| formula | symmetry | method | N(E_F) [per eV per atom] |
|---|---|---|---|
| Co2RhPd | P4/mmm, #123 | r²SCAN | 0.73 |
| Y5MgRh6 | Immm | r²SCAN | 0.31 |
| scandium digermanide | I4_1/amd, #141 | r²SCAN | 0.40 |
| Nb3Ga2N | P4_132, #213 | r²SCAN | 0.34 |
| SrGa3 | P6_3/mmc, #194 | r²SCAN | 0.48 |
| YbB4 | P4/mbm | r²SCAN | 0.47 |
| cubic germanium(II) selenide | - | r²SCAN | 0.003 |
| LaMgNiIn3 | Pmma, #51 | r²SCAN | 0.27 |
| V6ZnAl | Amm2, #38 | r²SCAN | 0.74 |
| Mg2Co5GaB2 | P4/mbm, #127 | r²SCAN | 0.40 |
| TiTaPd2 | P4/mmm, #123 | r²SCAN | 0.74 |
| FeTaTe5 | Cmcm, #63 | r2SCAN+rVV10 | 0.36 |
| Y4Rh3In | P4/mmm | r²SCAN | 0.55 |
| Sr4Rh3Zn | Pmm2, #25 | r²SCAN | 0.51 |
| HfTi2Sn | P4/mmm, #123 | r²SCAN | 0.96 |
| Gd2Cu2In | P4/mbm, #127 | r²SCAN | 0.48 |